| Formula | System | Theory | Remark | Result |
|---|---|---|---|---|
| (0001)-oriented β-Si3N4 with surface concentrations of 6.0 × 10¹⁴ NH2/cm² and 6.0 × 10¹⁴ NH/cm² | surface N atom (bonded to H and Si, and to Si of the adsorbate; accepting an H bond from N, donating an H bond to N; level with the adsorbate-free surface's top heavy atom) beside the adsorbed product of the step N-H* + Si(nPr)(OMe)3 → N-Si(nPr)(OMe)2* + MeOH, at a coverage of 0.67/nm² | r²SCAN+rVV10 | the product may have lower forms | N-H bond distance 1.03 Å; N-Si bond distance 1.73 Å; substrate–adsorbate bond distance d(N–Si) 1.70 Å; H···A hydrogen-bond length (accepted from N) 2.40 Å; H···acceptor distance of the hydrogen bond donated to N 1.97 Å |
| OH-terminated α-cristobalite SiO2(101) bearing 4.9 single Si–OH groups per square nanometer | N atom (in a molecule with no bond to the surface; bonded to H and 2 C; donating an H bond to O) of intact adsorbed imidazole, at a coverage of 0.61/nm² | r²SCAN+rVV10 | - | N-H bond distance 1.02 Å; shortest N-C bond distance 1.35 Å; d_max(N–C) 1.37 Å; H···acceptor distance of the hydrogen bond donated to O 1.95 Å; Δz above the uppermost heavy atom of the adsorbate-free surface 1.5 Å |
| OH-terminated amorphous HfO2 (6.7 OH nm⁻²) | N atom (bonded to H and 2 C, and to Hf of the surface) of intact adsorbed HNMe2, at a coverage of 0.84/nm² | r²SCAN+rVV10 | one small patch, and a learned potential made the glass | N-H bond distance 1.02 Å; N-C bond distance 1.47 Å; adsorbate–surface N–Hf bond length 2.43 Å; Δz above the uppermost heavy atom of the adsorbate-free surface -1.2 Å |